{"formula": "elementary step CHCHCHCHCCH2C* + O* → CHCCHCHCCH2C* + OH* on Ir(100)", "xc": "r²SCAN+rVV10//rev-vdW-DF2", "remark": "the same calculation in rev-vdW-DF2 missed its lab check", "activation barrier from reactants adsorbed at infinite separation [eV]": 1.52}
{"formula": "reaction Al(CH3CH(CH2)CH3)3Cl* + ZrCp2Cl* → Zr(CH3CH(CH2)CH3)Cp2Cl* + Al(CH3CH(CH2)CH3)2Cl* on Al-terminated D023-ZrAl3(110)", "xc": "r²SCAN+rVV10//rev-vdW-DF2", "remark": "the same calculation in rev-vdW-DF2 missed its lab check; a much lower path may exist; only an estimate, as no saddle converged", "activation barrier from reactants adsorbed at infinite separation [eV]": 1.75}